reaction Cu(hfac)(cod)* → Cu(hfac)* + cod* on Al-terminated θ-CuAl2(001) precovered with 1.6 CH3CH(CH2)CH3 per nm², 1.83 nm² cell, cod: 1,5-cyclooctadiene, hfac: hexafluoroacetylacetonate by r2SCAN+rVV10//rev-vdW-DF2 (remark: the same calculation in rev-vdW-DF2 missed its lab check on clean surfaces' barriers; the layer has a lower arrangement that the search missed; the saddle has no imaginary mode on a rigid slab; the surface itself rearranges; the layer rearranges into a lower form than its reference; further bonds break past the saddle) -> Ea,app (from the gas-phase reactant) -2.39 eV
N vacancy close to the Si(001)/Si2N2O interface, 0.2 Å into the Si from interface 1, at a site bonded to 3 Si, Fermi level at the VBM of Si, against N2 molecules by HISS (remark: one site in one model; the defect moves or rebonds away from this site; not checked against measurements) -> ΔHf (q = +1) 3.35 eV
4H-SiC, interstitial Au, 4H polytype, charge 0, spin 1/2, about C1 symmetry, nucleus: Si with 4 C at 1.85 to 1.91 Å and 1 Si at 2.45 Å, 2.45 Å from the atom with the most spin by PBEsol on HSE06 geometries (remark: this charge is never the stable one) -> net unpaired spin inside the atomic Voronoi polyhedron 0.035 electrons
In-Ga-O in the amorphous phase (In:Ga at. ratio 1:2), O atom (bonded to 1 In and 2 Ga; 3.31 Å from the defect) at an O vacancy (charge +2; the missing O was bonded to 1 In and 2 Ga; nearest metals In at 2.1 Å, Ga at 2.2 Å, Ga at 2.4 Å, Ga at 3.0 Å and Ga at 3.7 Å) by DFT-r2SCAN (remark: not checked against measurements; a learned potential made the glass; includes a lasting rearrangement of the glass; without the cell's charged background, about 0.2 eV higher per unit of positive charge; with the core hole its sign may differ) -> initial-state chemical shift of the O 1s binding energy from its mean in the defect-free film 0.53 eV, defect-induced initial-state shift in the O 1s binding energy of the same atom 0.13 eV
beta-Si3N4, interstitial Ir, charge -2, spin 1/2, about C3h symmetry, nucleus: Ir with 3 Si at 2.45 Å and 3 N at 2.57 Å, part of the defect and with the most spin by DD-PBE0 on HSE06 geometries (remark: transition-metal guests' couplings missed their lab check; this charge is never the stable one; the orbital term is left out, and may be large; the isotropic part lacks core polarization) -> anisotropic ¹⁹³Ir hyperfine constant b (A∥ = a + 2b) -2.67 MHz
α-cristobalite SiO2(101) slab with 4.9 single Si–OH groups per square nanometer of surface, reaction O-Sn(iPr)(NMe2)2* + H2O → O-Sn(iPr)(NMe2)(OH)* + HNMe2 (co-reactant's ligand exchange; following O-H* + Sn(iPr)(NMe2)3 → O-Sn(iPr)(NMe2)2* + HNMe2; the grafted Sn is bonded to one O of the surface), computational cell spanning 1.63 nm^2 by r2SCAN+rVV10 -> saddle-point distance R(Sn···O) of the bond formed in the reaction 2.58 Å, saddle-point distance R(H···O) of the bond formed in the reaction 1.55 Å, saddle-point distance R(H···N) of the bond formed in the reaction 1.32 Å, interatomic O-H distance at the TS for the shorter of two bonds that break 1.02 Å, transition-state O-H bond length, longer of the two bonds broken 1.16 Å, TS bond length of the scissile Sn-N bond 2.12 Å
pristine Ir(111), band of the skeletal bend at N bonded to two C and two Ir (mixed with the skeletal bend at Ir bonded to 9 Ir and N; the 3rd highest in wavenumber of 3 such; one mode per cell) at the reacting site before the step NMe2* + H* → HNMe2 (earlier: HNMe2 dissociates at a bond to H), slab model with a cell area of 1.0 nm² by rev-vdW-DF2 (remark: such values missed their lab check in r2SCAN+rVV10) -> band position (harmonic approximation) 326 cm⁻¹
Ga-Zn-O in the amorphous phase (Ga:Zn at. ratio 1:2), Zn atom (bonded to 4 O at 1.90 to 2.20 Å), sample 3, generated by quenching, no defect introduced by r2SCAN with semicore states (remark: such values missed their lab check; a learned potential made the glass) -> ⁶⁷Zn quadrupolar coupling constant C_Q 23.0 MHz
monoclinic ZrO2, Si–Mg complex (Si_Zr–Mg_Zr), charge -1, spin 1/2, about C1 symmetry, nucleus: O with 3 Zr at 2.09 to 2.17 Å, 2.71 Å from the atom with the most spin by DD-PBE0 on HSE06 geometries (remark: this charge is never the stable one) -> isotropic part of the ¹⁷O hyperfine tensor -7.48 MHz, ¹⁷O dipolar hyperfine coupling T (A∥ = a_iso + 2T) -6.78 MHz, nuclear quadrupole coupling constant of ¹⁷O 1.16 MHz, net unpaired spin inside the atomic Voronoi polyhedron 0.038 electrons
Ge(100) slab with N surface coverage of 9.4 atoms per square nanometre, built from the bare p(2×2) surface with buckled dimers, in-plane supercell area: 1.28 nm2 by r2SCAN+rVV10 (remark: a rebuilt layer, which a real surface needn't reach; from a provisional projection) -> ICOHP_avg,before of retained Ge–Ge back bonds for surface Ge that ends up bonded to 2 added N -4.85 eV, final-state average ICOHP of the unbroken back bonds to Ge of surface Ge atoms having 2 added N neighbors -5.08 eV
AlN(0001), with three F for every four top Al atoms, surface Al atom (bonded to 3 N; 2.1 Å below the adsorbate-free surface's top heavy atom) beside reacted GaMe3 (split into C2H6Ga (on Al and F) and CH3 (on Al)), coverage 1.00 per nm² by r2SCAN+rVV10 (remark: the slab has an unscreened polarization field; other products may be lower) -> minimum Al–N bond length 1.82 Å, maximum bond distance r_max(Al–N) 1.83 Å
amorphous multicomponent oxide with In, Ga and Zn cations in a mole ratio of 5:1:3, O atom (of a hydroxyl; neighbours Ga at 1.91 Å (which has 5 O), Zn at 2.00 Å (4 O), Zn at 2.10 Å (5 O); H at 1.102 Å; 1.1 Å from the defect) at interstitial H (charge -1; as a hydroxyl; nearest metals Ga at 2.3 Å, Zn at 2.4 Å, In at 2.7 Å, Zn at 2.8 Å and In at 2.9 Å) by DFT-r2SCAN (remark: not checked against measurements; a learned potential made the glass; it may ionize in a larger cell; metals trap two of the electrons, and in HSE06 such forms are almost never as stable as charge +1; includes a lasting rearrangement of the glass; without the cell's charged background, about 0.2 eV higher per unit of positive charge; with the core hole its sign may differ) -> initial-state chemical shift of the O 1s binding energy from its mean in the defect-free film 0.30 eV, defect-induced initial-state shift in the O 1s binding energy of the same atom 0.50 eV
Si-O bond-breaking step in wet etching of low-k SiCOH (modeled by the Si(CH3)F2-OSiH3 cluster) by HF in water, 3 extra explicit H2O, [etchant] = 1 M, associative pathway by ωB97M-V/SMD//B3LYP-D4 (remark: this method missed its lab check) -> ΔG of the reactant complex vs. separated reactants (25 °C) 34.0 kJ mol⁻¹, G(TS1) − ΣG(isolated reactants) at 25 °C (Si–F bond formation and 2 H transfers) 51.8 kJ mol⁻¹, G(first intermediate, adduct) − G(separated reactants) at 25 °C 42.1 kJ mol⁻¹, ΔG of TS2 vs. separated reactants (H transfer, 25 °C) 52.0 kJ mol⁻¹, relative Gibbs energy of the adduct INT2 (25 °C, separated reactants as zero) 46.4 kJ mol⁻¹, Gibbs free energy of TS3 (Si-O bond cleavage) relative to the separated reactants at 25 °C 47.1 kJ mol⁻¹
hydroxylated monoclinic HfO2(-111), with 2.3 terminal OH and 2.3 bridging OH per nm², surface O atom (bonded to 3 Hf, and to Al of the adsorbate; 1.1 Å below the adsorbate-free surface's top heavy atom) beside intact adsorbed AlMeCl2, coverage 0.76 per nm² by r2SCAN ΔSCF on r2SCAN+rVV10 geometries (remark: its lab check passed, but had no case like this; a bond of the surface opens) -> O 1s binding energy (referenced to the vacuum level of the adsorbate-free surface, calibrated to one measured line) 535.42 eV, ΔBE(O 1s) vs. the substrate peak 0.21 eV, initial-state contribution to the substrate-referenced oxygen 1s binding-energy shift -0.02 eV, final-state (screening) contribution to the O 1s binding energy shift from the substrate line 0.23 eV
MgZnSe2 (P-4m2, tetragonal), Mg-site Hf, alloy with ordered site occupancies by DD-RSH-CAM -> most positive stable charge 2 e, lowest stable net charge -1 e
transition state of the gas-phase oxidative addition MoHCp(CO)2 + CH3OH → MoH2(CH3O)Cp(CO)2, S = 0 pathway by ωB97X-D3(BJ) -> O-H distance (breaking bond) 1.48 Å, MBO(O–H) for the breaking bond 0.23, r_Mo–O (forming bond) 2.16 Å, MBO(Mo···O) for the bond being formed 0.55, r_Mo–H (forming bond) 1.69 Å, MBO(Mo···H) for the bond being formed 0.56
[Cr(C3H2O4)2(H2O)2]− in water, octahedral, quartet, ligand bound by 4 carboxyl O; ligand, in any protonation state: malonate by B3LYP-D4/C-PCM with 12 explicit outer waters -> average Cr–O bond distance for coordinated carboxy groups 1.954 Å, mean bond length ⟨Cr–Ow⟩ 2.027 Å, number of H-bonds donated by the solute to the outer waters 4, number of H-bonds accepted by the solute from the outer waters 8
hydroxylated α-Al2O3(0001) surface with 15.3 bridging OH groups per nm², band of the Al-O stretch of OH bonded to two Al and Mo (mixed with the Al-O stretch of O bonded to two Al and Mo; one mode per cell) at the reacting site after the step O-H* + O-MoF5* → (O)2MoF4* + HF (earlier: MoF6 binds at O-H and loses F as HF), slab model with a cell area of 1.4 nm² by r2SCAN+rVV10 (remark: such values missed their lab check in r2SCAN+rVV10; the product may have lower forms; less sure, as it couples to atoms that were held) -> band position (harmonic approximation) 646 cm⁻¹
first TS of the aqueous Si(OH)F2-OSiH3 + H3PO4 reaction (Si-O bond breaking, cluster model of SiO2), 1 further explicit water, etchant at 1 mol/L, associative path; at this point: Si-O forms by ωB97M-V/SMD//B3LYP-D4 -> bond order (Wiberg) of the Si–O linkage to the departing fragment 0.76, IAO atomic charge at the Si centre 2.02 e, IAO partial charge of the leaving oxygen atom -1.02 e, Si-O Wiberg bond order (forming bond) 0.21
post-reaction complex of the silylation MoOF4 + SiHCl3 → MoO(SiCl3)F3 + HF in the gas phase, S = 0 by ωB97X-D3(BJ) -> Mo-F internuclear distance for the bond broken in going from reactants to products 2.49 Å, MBO of the Mo–F bond that breaks in the reaction 0.22, H-Si internuclear distance for the bond broken in going from reactants to products 2.87 Å, MBO of the H–Si bond that breaks in the reaction 0.00, separation of the molybdenum and silicon atoms between which the reaction forms a bond 2.58 Å, Mayer bond order of the Mo–Si bond formed in the reaction 0.87
GaAs (F-43m, cubic), Mn_Ga at the Ga core of the Frank partial bounding an intrinsic stacking fault, (111) stacking fault bounded by a 1/3⟨111⟩ partial running along ⟨110⟩, minimum-energy core found, linear defect density 1 per 16.0 Å by DFT-r2SCAN (remark: this method missed its lab check in Si; includes the potential of a charged line, which depends on the cell) -> binding energy to the dislocation (positive = attractive) at a Fermi level 0.09 eV above the VBM 0.69 eV, binding energy to the dislocation (positive = attractive) at a Fermi level 0.85 eV above the VBM 0.54 eV
amorphous Ga-Zn oxide (Ga:Zn = 1:5), O atom (bonded to 1 Ga and 2 Zn; 3.50 Å from the defect) at an O vacancy (charge +2; the missing O was bonded to 2 Ga and 1 Zn; nearest metals Ga at 2.1 Å, Zn at 2.6 Å, Zn at 3.0 Å, Ga at 3.3 Å and Zn at 3.4 Å) by DFT-r2SCAN (remark: not checked against measurements; a learned potential made the glass; without the cell's charged background, about 0.2 eV higher per unit of positive charge; with the core hole its sign may differ) -> initial-state chemical shift of the O 1s binding energy from its mean in the defect-free film 0.23 eV, defect-induced initial-state shift in the O 1s binding energy of the same atom 0.40 eV
zinc blende Zn0.67Mg0.33O doped with Zr on 4.17% of cation sites, charge-compensated by cation vacancies on 4.17% of cation sites, stress-free, Zn28Mg16Zr2O48 SQS supercell, one configuration by DFT (LDA) (remark: not checked against measurements) -> a-axis lattice parameter 4.499 Å
H/Si(111) at a coverage of one H on every top-layer Si atom, etch step (*Si)GeH2(OH) + HF(g) + H2O(g) → *SiH + GeH2F(OH)(g) + H2O(g) (HF breaking the last Ge-Si back bond, with H2O as the proton's relay), lateral cell size: 1.15 nm² by r2SCAN+rVV10 (remark: the reference surface relaxed to a lower form) -> zero-point vibrational energy (ZPVE) correction to the coadsorption energy of the two unreacted molecules 0.18 eV, zero-point correction ΔE_ZPE to the energy of reaction from isolated reactants to isolated products 0.00 eV
Ag at the Cu(111)/W(110) coincidence interface, solute substituted into the most open Cu site, one per 1.11 nm², 10:8 surface cells matched, rotation angle 5.3°, W strains -0.3% and -2.3% by DFT-r2SCAN (remark: not checked against measurements; an idealized interface, with no sites tried inside the W) -> segregation energy relative to a substitutional site in bulk Cu (negative = favorable segregation) 0.11 eV
metathesis reaction RhF6 + SiH(CH3)3 → RhHF5 + SiF(CH3)3 in the gas phase by PBE0-D3(BJ)//ωB97X-D3(BJ) (remark: not checked against measurements; a species has a lower, rearranged form) -> molar reaction enthalpy ΔrH at T = 298 K -205.0 kJ mol⁻¹
V_O–2H complex near the interface of m-HfO2(001) on a-SiO2, in the amorphous SiO2, 6.2 Å away from interface 1 by DFT-HSE06 (remark: one site in one model; the passivant doesn't stay bonded at the defect) -> total spin magnetic moment (q = +4) 0.00 Bohr magnetons
reaction Pt(CH2CHCH2)2* → Pt(CH2CHCH2)* + CH2CHCH2* on Si-terminated PtSi(011) (axes b < a < c) precovered with 3.8 CH2CHCH2 per nm², periodic surface cell of 1.58 square nanometres by harmonic transition-state theory on r2SCAN+rVV10//rev-vdW-DF2 (remark: the same calculation in rev-vdW-DF2 missed its lab check on clean surfaces' barriers; the layer rearranges into a higher form than its reference, and a lower one may exist; any barrier to entering the layer is left out; no saddle, and the path may rise further; may be too fast, as any rise to the separated fragments isn't counted) -> log10(sr) at 300 °C, with sr the reactive sticking coefficient without blocking by the layer 0.0
SiH2Cl2(ads) on Si-terminated t-WSi2(112) (F precoverage = 14.5 nm⁻²), periodic surface cell of 1.24 square nanometres by rev-vdW-DF2 (remark: this method missed its lab check on clean surfaces; the surface itself rearranges; the layer rearranges into a lower form than its reference; the layer has a lower arrangement that the search missed; may include a further rebuilding of the surface) -> binding energy to the surface (negative if bound) -0.34 eV, adsorption energy difference from the bare surface (positive if weaker) 0.04 eV
ZnO, O-site P, net spin moment: 0 μB for charge +5, 1 μB for charge +4, metastable defect configuration for charge +5 by DFT-r2SCAN (remark: it has rearranged away from the named sites; the same atoms are lower as another defect; one charge is never the lowest (negative U); an unsure charge correction; this method missed its lab check) -> (+5/+4) CTL above the VBM 0.23 eV, (+5/+4) CTL below the CBM 1.03 eV
diffusion of O along the fcc Au Σ5 (210)[001] symmetric tilt GB by RPBE (remark: the same calculation in r2SCAN missed its lab check) -> activation energy for migration of interstitial O along [001] 0.26 eV, activation energy for migration of interstitial O along [1-20] 0.34 eV
C (Fd-3m, cubic), substitutional Rh, charge 0, spin 1/2, about C3v symmetry, nucleus: C with 4 C at 1.52 to 1.54 Å, 3.65 Å from the atom with the most spin, mean of 3 alike by DD-PBE0 on HSE06 geometries -> isotropic ¹³C hyperfine coupling constant 7.91 MHz, dipolar ¹³C hyperfine coupling constant T (A∥ = a_iso + 2T) 1.09 MHz, net unpaired spin inside the atomic Voronoi polyhedron 0.007 electrons